Computed values

1. Bi3SbTe6, free-standing 2D crystal, ε_biax = +3% in plane: PBE+D3(BJ) effective mass of electrons 0.09 m_0
2. pyrite-type HAlO2, +2.4% [001] uniaxial strain: LDA effective mass of electrons 0.37 m_0
3. HfSiC2 (P63mc): PBEsol effective mass of electrons 0.50 m_0
4. SnGeSi10 (#8), (100) plane strained biaxially by -3%, remaining dimensions unchanged: GLLB-SC (remark: doubtful) effective mass of electrons 0.31 m_0
5. LaPb2TaO6 (lanthanum lead tantalum oxide) (#12), (001) plane strained biaxially by +3%, remaining dimensions unchanged: PBE effective mass of electrons 0.36 m_0
6. TiSi3O8 (P-4m2), +2% uniaxial strain along [001]: r2SCAN (remark: doubtful) effective mass of electrons 3.69 m_0
7. LiAgTaNbO6 (#146), using the NaLiTaNbO6 cell parameters: PW91 effective mass of electrons 1.41 m_0
8. MgCdAl4O8 (magnesium cadmium aluminum oxide) (#216): PBE effective mass of electrons 0.35 m_0
9. BrF3 (Cmc21), +3% uniaxial strain along [001]: r2SCAN effective mass of electrons 1.66 m_0
10. ordered AgCl0.5I0.5 (#166): PBEsol effective mass of electrons 0.18 m_0
11. buetschliite (K2CaC2O6), biaxially strained by -1% in the (0001) plane: SCAN effective mass of electrons 0.77 m_0
12. O3-NaCoO2: PBE effective mass of electrons 1.15 m_0
13. ordered Ge0.5Si0.5O2 (#4), biaxially strained by +2% in the (001) plane: LDA effective mass of electrons 0.55 m_0
14. Cu2InGaO4 (copper indium gallium oxide) (#10), -3% [100] uniaxial strain: r2SCAN effective mass of electrons 0.49 m_0
15. Cd2Sb2O7 (C2/m): PBEsol effective mass of electrons 0.22 m_0
16. thortveitite-type Mg2As2O7: PBE effective mass of electrons 0.38 m_0
17. Al2O3 (Pna21), +2% biaxial strain in the (001) plane: PBEsol effective mass of electrons 0.36 m_0
18. Hf3ZrS7Se (#8), +2.4% [010] uniaxial strain: PBE+D3(BJ) effective mass of electrons 0.52 m_0
19. cubic perovskite YAlO3: SCAN effective mass of electrons 0.47 m_0
20. NaBH8O7 (#2), (001) plane strained biaxially by +2%, remaining dimensions unchanged: PBE+D3(BJ) effective mass of electrons 2.42 m_0
21. cubic CsPbF3 (Pm-3m), +1.5% uniaxial strain along [001]: LDA effective mass of electrons 0.42 m_0
22. Pb2HfZrO6 (lead hafnium zirconium oxide) (#87): PBE effective mass of electrons 0.31 m_0
23. cubic BaTiO3 (Pm-3m), +2% uniaxial strain along [001], other dimensions held: LDA (remark: doubtful: the differences between the cells may be largely numerical noise or rounding) effective mass of electrons 0.55 m_0 [observed: unstrained BaTiO3 (P4mm): electron mass 6.5 m_e]
24. ordered Mg0.5Cd0.5S (#166), (0001) plane strained biaxially by +1.5%, remaining dimensions unchanged: PBE effective mass of electrons 0.28 m_0